First-principles data

SrCaNCl in R3m, no. 160, (11-20) face, 11.2 Å film / HISS / calculated band gap: 2.1 eV
LaAuIn, (001) surface slab, about 12 Å thick (on the ordered crystal's own axes), with Ca for the outermost La / DFT-HSE06 / calculated band gap: 0.0 eV